Task: estimate the MACE-MPA-0 (machine-learned potential) result for TiAlNb₂O₈ (C222).
Answer: average volume per atom 12.3 Å³ per atom

Q: What does DFT-r2SCAN give for SrThCl₆ (R3̄)?
A: The computed lowest direct band-gap energy E_dir is 5.214 eV.